Simulation summary

Formula & Space group & Theory & Bulk modulus B_0 [GPa] & measured \\
\hline
Ho2ScTaO7 & Imma & DFT (r2SCAN) & 184 & - \\
SnCdNa2 & P63/mmc & DFT (r2SCAN) & 27 & - \\
CdPd2Y & Fm-3m & DFT (r2SCAN) & 108 & - \\
stibiotantalite (TaSbO4) & - & DFT (r2SCAN) & 81 & - \\
Tb3As2S & Immm & DFT (r2SCAN) & 88 & - \\
MgCrHf2N4 & I-4m2 & DFT (r2SCAN) & 222 & - \\
KCO2F & P1 & DFT (r2SCAN) & 14 & - \\
Al3Sc2C3N & P63/mmc & DFT (r2SCAN) & 184 & - \\
ThSiTe & I4/mmm & DFT (r2SCAN) & 76 & - \\
NeIr4P12 & Im-3 & DFT (r2SCAN) & 183 & - \\
rock salt SnTe & - & r2SCAN+rVV10 & 47 & bulk modulus = 43.5 GPa (cubic, 300 K) \\
Ga10NiLa2 & I4/mmm & DFT (r2SCAN) & 81 & - \\
Ni2LaP2 & I4/mmm & DFT (r2SCAN) & 102 & - \\
Na3BiO4 & P2/c & DFT (r2SCAN) & 69 & - \\
HgPo & Fm-3m & r2SCAN+rVV10 & 54 & - \\
HgCl2·H2O & P21 & r2SCAN+rVV10 & 16 & - \\
GaIrY & Pnma & DFT (r2SCAN) & 133 & - \\
K4Hf3Se14 & C2/c & r2SCAN+rVV10 & 18 & - \\
rhombohedral perovskite AlBiO3 & - & DFT (r2SCAN) & 133 & - \\
ZrBaTeO6 & P312 & DFT (r2SCAN) & 89 & - \\
GeF2 & P212121 & DFT (r2SCAN) & 13 & - \\
InSmO3 & P63cm & DFT (r2SCAN) & 153 & - \\
Rh8Eu3B6 & Fmmm & DFT (r2SCAN) & 184 & - \\
Sn2ScRbO6 & C2/m & r2SCAN+rVV10 & 84 & - \\
NaVO3 & Cc & DFT (r2SCAN) & 65 & - \\
TaNd3O7 & C2221 & DFT (r2SCAN) & 139 & - \\
Mg2Pd5HgPb2 & R3m & DFT (r2SCAN) & 105 & - \\
AcCa2SbO6 & Pc & DFT (r2SCAN) & 131 & - \\
BaH2SI2 & Pnma & r2SCAN+rVV10 & 17 & - \\
Cu2MgCaAs2 & Pnnm & DFT (r2SCAN) & 72 & - \\
CdZrO3 & R3c & DFT (r2SCAN) & 177 & - \\
LaIO4 & C2221 & r2SCAN+rVV10 & 57 & - \\